Computed values

Q: What does LDA give for zirconium cobalt germanide (Zr₄Co₇Ge₆) (#229)?
A: The density of states within about 0.4 eV of the Fermi energy is 0.556 states/eV per atom.

Task: estimate the GGA-PBEsol result for cesium rubidium lithium iodide (CsRbLi₄I₆) (#12).
Answer: mean atomic volume 35.2 A^3/atom

Q: What does PET-MAD-S 1.6 (machine-learned potential) give for Cu₅S₄Te (#8)?
A: The minimum optical phonon frequency ω_min at the Γ point (imaginary modes negative) is 35.35 cm^-1.

Q: What does GGA-PBEsol give for hafnium titanium silicide (HfTi₃Si₄) (#47) (-0.75% uniaxial deformation along [001])?
A: The mean atomic volume is 14.8 A^3/atom.